First-principles data

With HSE06, we obtain for monoclinic Tl2MoO4 (C2) a calculated least direct gap of 4.30 eV.